{"formula": "Si vacancy near the interface of SiO2 on 4H-SiC(11-20)", "case": "interface 2, 2.2 Å deep in SiC (4H polytype), site with C coordination number 4", "xc": "r²SCAN", "remark": "one site in one model; the defect moves or rebonds away from this site; includes a wider rearrangement of the stack; the same calculation in HSE06 missed its lab check", "ε(+2/+1) − E_VBM, 4H-SiC [eV]": 0.82, "ε(+1/-1) − E_VBM, 4H-SiC [eV]": 1.85}